Simulation summary

Crystal & Space group & Functional & Result \\
\hline
La$_2$Te (100) & Pnma & r²SCAN+rVV10 & specific surface energy 0.76 J/m² \\
BiKO$_2$ & C2/c & r2SCAN & B$_0$ 33 GPa \\